Computed values

Compound & Theory & Remark & Result \\
\hline
reaction Ti(N(CH3)2)2(NH2)(Cp)* → Ti(N(CH3)2)2(Cp)* + NH2* on N/Ti-terminated TiN(100) & harmonic transition-state theory on optB88-vdW//rev-vdW-DF2 & the same calculation in rev-vdW-DF2 missed its lab check on barriers & 200 °C forward rate constant, log10(k/s⁻¹) 2.2; 300 °C forward rate constant, log10(k/s⁻¹) 4.0; 400 °C forward rate constant, log10(k/s⁻¹) 5.3; lg(k_rev/s⁻¹) at 300 °C, site-normalised, unit coverages 3.4 \\
one Mg atom on unsupported monolayer h-BN with a di-vacancy defect & HSE06+rVV10 on r2SCAN+rVV10 geometries & not checked against measurements; leaving the opening costs more & energy barrier for passing through the monolayer from the landing site 0.18 eV \\